Calculated properties

Formula; Space group; Functional; a-axis resistivity at 300 K [μΩ cm]; ρ (I ∥ c) at 300 K [μΩ cm]; experiment
C40 TaSi2; P6_222; r2SCAN; 37; 20; resistivity = 40.1 μΩ cm (CrSi2 type, single crystal, in the basal plane, 298 K), resistivity = 20.2 μΩ cm (single crystal, along c, 293 K)